Simulation summary

We ran RPBE ΔSCF on r²SCAN+rVV10 geometries on a surface Cu atom (bonded to 9 Cu, and to I of the adsorbate; level with the adsorbate-free surface's top heavy atom; one of 10 alike) beside reacted SnI4 (split into I2Sn (on Cu) and 2 × I (on Cu)) on clean (111) surface of copper (adsorbate coverage of 1.14 per nm²) (remark: its lab check passed, but had no case like this; other products may be lower) and found that its core-level Cu 2p3/2 binding energy (from the Fermi level, calibrated to one measured line) is 932.72 eV and its core-level Cu 2p3/2 binding-energy shift (relative to the substrate's own line) is -0.09 eV.